When Zr2S (P63/mmc) (+1.5% uniaxial strain along [0001], other dimensions held) is calculated with hybrid DFT (HSE06) (remark: without LO-TO splitting), the ω_max(Γ) is 317 cm⁻¹.
We ran DFT (r2SCAN) on In₂Ga₃N₄Sb (R3m, no. 160) (remark: without LO-TO splitting) and found that its ω_max(Γ) is 709 cm⁻¹.
When BaScAl (P4/nmm, no. 129) is calculated with SevenNet-l3i5 (machine-learned potential) (remark: doubtful: it relaxed to a cell whose proportions differ from the given one's by over 8%; without LO-TO splitting), the ω_max(Γ) is 217 cm⁻¹.
We ran hybrid DFT (HSE06) on SrLi₂SiTe₄ (I-42m, no. 121) (remark: without LO-TO splitting) and found that its ω_max(Γ) is 365 cm⁻¹.
We ran DFT (r2SCAN) on BiSb₃O₈ (C2, no. 5) (ε_biax = +3% in the (001) plane, all other strains zero) (remark: without LO-TO splitting) and found that its ω_max(Γ) is 754 cm⁻¹.
We ran hybrid DFT (HSE06) on Pd₂AuCu₃ (P4/mmm, no. 123) (remark: without LO-TO splitting) and found that its ω_max(Γ) is 208 cm⁻¹.
We ran DFT (PBEsol) on In4PBi3 (P-43m) (on the lattice of In4AsBi3) (remark: without LO-TO splitting) and found that its ω_max(Γ) is 250 cm⁻¹.
When PbGeSi₄ (P3m1, no. 156) is calculated with DFT (r2SCAN) (remark: without LO-TO splitting), the ω_max(Γ) is 483 cm⁻¹.